Calculated properties

PBEsol on HSE06 geometries run on hexagonal gallium(III) nitride, Ca_{Ga}-In_{Ga} associate, charge 0, spin 1/2, about C1 symmetry, nucleus: Ga with 4 N at 1.93 to 1.96 Å, 1.96 Å from the atom with the most spin finished: nuclear quadrupole coupling constant (NQCC) of gallium-69 = 13.9 MHz, Voronoi atomic spin population ρ = -0.002 electrons
HISS run on wurtzite aluminum nitride in P63mc, Os_{Al}, net spin moment: 0 μB for charge +1, 1 μB for charge 0 (remark: such barriers missed their lab check, and real ones can be far lower) finished: electron capture barrier from Marcus theory (initial charge state +1) = 1.41 eV, classical hole trapping barrier from configuration-coordinate potential energy curves, defect charge 0 before capture = 2.48 eV, Marcus barrier for hole capture in charge state 0 = 2.21 eV
a mean-field microkinetic model on r2SCAN+rVV10//rev-vdW-DF2 (worse than guessing on published processes) run on Ni(iPr-dad)2/O2/H2 thermal ALD of Ni on Ni(111), doses: 10 Pa for 2 s then 100 Pa for 10 s then 100 Pa for 10 s, with 5 s purges, iPr-dad: 1,4-diisopropyl-1,4-diazabutadiene (remark: this model missed its lab check; the model has no sink for the precursor's carbon, so any that stays limits growth; self-limited growth) finished: net Ni deposition per ALD cycle at 300 °C = 1.3 atoms/nm², net Ni deposition per ALD cycle at 400 °C = 1.2 atoms/nm²
PBEsol on r2SCAN+rVV10 geometries run on Ruddlesden-Popper Ba4Ti3O10, (001) film at +2% biaxial strain, space group Fmm2, the ideal Ruddlesden-Popper cell's axes a ≤ b (remark: not checked against measurements) finished: site-averaged aa component of the O Born effective charge tensor = -2.75 e, mean oxygen dynamical effective charge along the b axis = -2.75 e, site-averaged BEC of O along c = -2.90 e
DFT (r2SCAN) run on a-In-Zn-O (cation ratio In:Zn = 2:1), O atom (bonded to 4 Zn; 2.71 Å from the defect) at interstitial H (charge +1; as a hydroxyl; nearest metals Zn at 2.4 Å, Zn at 2.5 Å, Zn at 2.5 Å, In at 2.8 Å and Zn at 2.9 Å) (remark: such values missed their lab check; a learned potential made the glass) finished: ¹⁷O quadrupole coupling constant (C_Q) = 1.68 MHz, EFG asymmetry parameter η = 0.14
binary-encounter-Bethe (BEB) theory on G0W0 levels//ωB97X-D3(BJ) run on gaseous GaCl2(NiPr2), name: dichloro(diisopropylamido)gallium (remark: not checked against measurements) finished: total electron ionization cross section at 10 eV = 0.175 Å², total electron ionization cross section at 12 eV = 0.623 Å², total electron ionization cross section at 15 eV = 3.57 Å², total electron ionization cross section at 20 eV = 10.3 Å², total electron ionization cross section at 30 eV = 19.6 Å², total electron ionization cross section at 50 eV = 27.2 Å²
r2SCAN+rVV10//rev-vdW-DF2 run on decomposition of Si2Cl6* to SiCl2SiCl3* + Cl* over Ni/Si-terminated NiSi(111) in the presence of coadsorbed CH2CHCH2 (1.7 nm⁻²), simulation cell of 1.16 nm² in the surface plane (remark: the same calculation in rev-vdW-DF2 missed its lab check on clean surfaces' barriers) finished: energy barrier for the surface reaction from the adsorbed initial state = 0.72 eV, E_TS − E(gas-phase reactant) = 0.06 eV, E_TS(covered) − E_TS(clean), both relative to the gas phase = 0.11 eV
hybrid DFT (HSE06) run on HfO2 in Pca21, W on Hf's site, charge -2, spin 1, about C1 symmetry, nucleus: Hf with 8 O at 2.03 to 2.76 Å, 3.7 Å from the atom with the most spin (remark: hardly checked against measurements for such a metal; this charge is never the stable one; the electron may be partly the host's own; the isotropic part lacks core polarization) finished: isotropic hyperfine coupling constant of ¹⁷⁷Hf = 7.56 MHz, dipolar ¹⁷⁷Hf hyperfine coupling constant T (A∥ = a_iso + 2T) = 0.25 MHz
TASK on r2SCAN geometries run on GaN:Zr (P6₃mc) with [Zr] = 6.1×10²⁰ cm⁻³ (1.39% of Ga sites), neutral dopants arranged periodically, fixed undoped r2SCAN cell, without spin-orbit interaction (remark: not checked against measurements) finished: Fermi-surface band velocity as a fraction of the undoped band's, corrected for folding by the dopant superlattice = 0.98, unfolded spectral weight at the Fermi wave vector k_F = 97 %, zirconium admixture in the band at the Fermi energy = 1.1 %, projected weight of the undoped band on the atom to be replaced, at the Fermi surface = 0.5 %
optB88-vdW//rev-vdW-DF2 run on SiH2CH3 adsorbed on Si-terminated MnP-type RhSi(011) (axes b < a < c) precovered with 4.4 CH2CHCH2 per nm², simulation cell of 1.58 nm² in the surface plane (remark: the same calculation in rev-vdW-DF2 missed its lab check on clean surfaces) finished: formation energy taking CH4(g), SiH4(g) and H2(g) as reference states = -0.04 eV, E_ads − E_ads(clean surface), positive if weaker = 0.89 eV
DFT (r2SCAN) run on zinc-blende GaP in F-43m, Sb migration by the interstitial mechanism, path: the lowest for long-range travel, charge +1 (remark: not checked against measurements) finished: migration barrier = 1.26 eV
r2SCAN+rVV10 run on In monomer at a close-packed step on Pt(100) (remark: this method missed its lab check on metal adatoms; the program warned about an electronic state) finished: adatom binding energy at the foot of the step, relative to the free atom (negative if bound) = -4.966 eV
r2SCAN+rVV10//rev-vdW-DF2 run on the reaction Si3H8* → SiH3SiH2SiH2* + H* on Si-terminated NbSi2(10-12) precovered with 13.7 Si per nm², 1.53 nm² cell (remark: the same calculation in rev-vdW-DF2 missed its lab check on clean surfaces' barriers; the layer has a lower arrangement that the search missed) finished: energy barrier for the surface reaction from the adsorbed initial state = 0.58 eV, E_TS − E(separately adsorbed products) = 1.69 eV, E_TS − E(gas-phase reactant) = 0.03 eV
RPBE run on tungsten substituting for silicon at the (211) twin boundary in C11b MoSi2, 1 solute atom per 0.85 nm² (remark: not checked against measurements) finished: Δ(2γ_int) per solute atom in the Rice-Wang model, solute in the as-cleaved position (negative = embrittling) = 0.83 eV
DFT (r2SCAN) run on RuTi in Pm-3m, vacancy-mediated potassium diffusion, substitutional on the Ru site, paired with V_Ru (remark: not checked against measurements; activation energies built on it missed their lab check) finished: barrier to long-range 3D migration = 4.36 eV, energy of the highest solute–vacancy exchange transition state above the lowest-energy solute–vacancy pair = 4.36 eV
HISS run on H at an interstitial site near the interface between the WSe2 monolayer and its amorphous Al2O3 overlayer, 4.8 Å inside a-Al2O3 from interface 1, coordinated by 1 O (q = +1) or 2 Al (q = -1) (remark: one site in one model; shallow levels aren't counted; includes a wider rearrangement of the stack; its depth differs with its charge) finished: thermodynamically stable charge state for a Fermi energy at the VBM of single-layer WSe2 = 1 e, energetically favored charge state for a Fermi energy at the bottom of the conduction band of single-layer WSe2 = -1 e
DFT (PBEsol) run on RuAl (ruthenium aluminide) in Pm-3m, random substitution of aluminum by titanium, 6.1 defects per 100 lattice sites, i.e. 12% of the Al sublattice finished: typical Ti–Ti nearest-neighbor distance = 3.83 Å, typical interatomic distance from titanium to the closest aluminum atom = 2.96 Å, typical interatomic distance from titanium to the closest ruthenium atom = 2.58 Å, typical Al–Al nearest-neighbor distance = 2.97 Å, typical interatomic distance from aluminum to the closest ruthenium atom = 2.58 Å, typical Ru–Ru nearest-neighbor distance = 2.96 Å
optB88-vdW//rev-vdW-DF2 run on adsorbed Al(CH3)3 on Ru(0001) with preadsorbed Cl at 5.9 atoms/nm², simulation cell of 1.02 nm² in the surface plane (remark: the same calculation in rev-vdW-DF2 missed its lab check on clean surfaces; an adsorbed state may be short-lived) finished: E_ads − E_ads(clean surface), positive if weaker = 0.47 eV
transition-state theory on r2SCAN+rVV10 with PBEsol's prefactor run on adsorbed Pd monomer at a type-B step (triangular microfacet) on Hf(0001) (remark: this method missed its lab check on barriers; the slab's magnetism may be an artefact; the prefactor is assumed, and may be tenfold off) finished: rate constant k(25 °C) per path for descent of the step by the exchange mechanism = 0.26 s⁻¹, rate constant k(100 °C) per path for descent of the step by the exchange mechanism = 100 s⁻¹, rate constant k(250 °C) per path for descent of the step by the exchange mechanism = 95000 s⁻¹, rate constant k(400 °C) per path for descent of the step by the exchange mechanism = 4.2e+06 s⁻¹
binary-encounter-Bethe (BEB) theory on G0W0 levels//ωB97X-D3(BJ) run on gaseous TaI3, name: tantalum triiodide (remark: not checked against measurements; a ground state's spin is unsure) finished: total electron ionization cross section at 8 eV = 0.122 Å², total electron ionization cross section at 10 eV = 0.631 Å², total electron ionization cross section at 12 eV = 2.96 Å², total electron ionization cross section at 15 eV = 7.58 Å², total electron ionization cross section at 20 eV = 13.2 Å², total electron ionization cross section at 30 eV = 19.3 Å²
LAK on r2SCAN geometries run on a-In-Zn-O (cation ratio In:Zn = 1:1), O atom (bonded to 2 In and 1 Zn; 2.68 Å from the defect) at an O vacancy holding two H (charge +2; as one H on metal and a hydroxyl; the missing O was bonded to 2 In and 2 Zn; nearest metals Zn at 1.9 Å, In at 2.1 Å, Zn at 2.6 Å, In at 3.0 Å and In at 3.6 Å) (remark: such values missed their lab check; a learned potential made the glass) finished: ¹⁷O quadrupole coupling constant (C_Q) = 2.22 MHz
DFT (r2SCAN) run on Ar at the coincidence interface of Cu(111) with bcc Ta(110), one solute atom per 0.78 nm², matched at 14:10 surface cells, rotated by 10.2°, Ta strained by 3.1% and -2.7% (remark: this method missed its lab check; an idealized interface, with no sites tried inside the Ta; the conductor would break within itself first) finished: Rice-Wang embrittlement energy per solute atom, signed negative for embrittlers and positive for cohesion enhancers, solute ending up on the Cu fracture surface = -5.50 eV, change in the Griffith work of interfacial separation due to the solute (solute on the Cu fracture surface) = -1.14 J/m^2
r2SCAN+rVV10 run on Ir(111) with fcc-site O at one-quarter-monolayer coverage in a (2×2) arrangement, band of the antisymmetric C-H stretch of CH3 bonded to C (2 modes per cell) at the reacting site after the step Ru(EtCp)2 → C14H17Ru* + H* (Ru(EtCp)2 dissociates at a C-H bond of an ethyl's CH3), lateral cell size 1.0 nm² (remark: such values missed their lab check in r2SCAN+rVV10; the product may have lower forms) finished: intensity-weighted harmonic frequency ΣI_iω_i/ΣI_i = 3083 cm⁻¹, fundamental frequency in the Morse oscillator model = 2954 cm⁻¹, harmonic frequency with H replaced by D = 2283 cm⁻¹
ωB97M-V//r2SCAN+rVV10 run on amorphous SiO2 with 4.1 OH per nm², reaction O-H* + O-GeCl3* → (O)2GeCl2* + HCl (later ligand exchange; following O-H* + GeCl4 → O-GeCl3* + HCl; the grafted Ge is bonded to one O of the surface), 1.45 nm² cell (remark: not checked against measurements; one patch of a glass that a learned potential made) finished: net reaction energy to the desorbed, separated products = 0.70 eV, best-site reaction energy, products separated = 0.57 eV, reaction energy to the adsorbed products, before desorption = 0.43 eV, ΔE_des of the gaseous product = 0.27 eV